DFT results

compound & space group & method & net magnetic moment μ [μ_B/atom] \\
\hline
TiTa2CN2 & P3m1, #156 & LAK & 0.12 \\